am-InGaZnO4, Zn atom (neighbours O at 1.97, 1.98, 2.05, 2.25 and 2.29 Å; nearest metal Ga at 2.92 Å), defect-free quenched configuration #4 by LAK ΔSCF on r²SCAN geometries (remark: not checked against measurements; a learned potential made the glass) => ΔEB(Zn 2p) with respect to the pristine-film Zn average 0.22 eV